Computed values

H–Si–Si–Cl dimer with S inserted into the dimer bond; VASP (PBE, half hole); 2p core-level shift (CLS) of the right-hand silicon atom 1.39 eV